Simulation summary

With HSE06 ΔSCF on r2SCAN geometries, we obtain for an In atom (with a share of the trapped electrons; neighbours O at 2.10, 2.20 and 2.29 Å; nearest metal In at 2.74 Å; 4.5 Å from the defect) at interstitial H (charge -1; as a hydroxyl; nearest metals Zn at 2.6 Å, In at 2.7 Å, In at 2.7 Å, Ga at 3.0 Å and Ga at 3.3 Å) in low-density amorphous InGaZnO4 (5.24 g/cm³) (remark: not checked against measurements; a learned potential made the glass; metals trap two of the electrons, and in HSE06 such forms are almost never as stable as charge +1; includes a lasting rearrangement of the glass; without the cell's charged background, about 0.2 eV higher per unit of positive charge) an In 3d binding energy relative to the average for indium in the defect-free film of -0.61 eV. Calculations on an In atom (neighbours O at 2.12, 2.17, 2.19 and 2.22 Å; H at 1.83 Å; nearest metal In at 3.13 Å; 1.83 Å from the defect) at an O vacancy holding one H (charge +1; as H on metal; the missing O was bonded to 3 In; nearest metals In at 2.1 Å, In at 2.3 Å, In at 3.1 Å, In at 3.7 Å and In at 3.9 Å) in amorphous In2O3 with r2SCAN ΔSCF (remark: not checked against measurements; a learned potential made the glass; includes a lasting rearrangement of the glass; without the cell's charged background, about 0.2 eV higher per unit of positive charge) yield an In 3d binding energy relative to the average for indium in the defect-free film of 0.56 eV.